orthorhombic LaScO3 (space group Pnma, No. 62)
functional: PBE0
net spin moment: 0.00 μB per atom

Sr2H2Te (space group I4/mmm)
functional: HSE06
calculated E_gap: 2.36 eV

VAl5 (space group P6322), (11-20) surface
functional: r2SCAN
surface energy σ: 1.26 J m⁻²

Gd2Rh2Pb (space group Cmmm, No. 65)
functional: r2SCAN+rVV10
E_f: -0.73 eV/atom